1. K2AgClF6 in P-1, No. 2: hybrid DFT (HSE06) calculated energy gap 2.54 eV
2. BaSbTe3 in P2_12_12_1, No. 19: hybrid DFT (HSE06) calculated energy gap 0.66 eV
3. germania (GeO2) in C2/m, No. 12: hybrid DFT (HSE06) calculated energy gap 4.28 eV [experiment: GeO2 (rutile, P42/mnm): band gap = 4.68 eV]
4. C9H18N2O3S in P21: hybrid DFT (HSE06) calculated energy gap 6.26 eV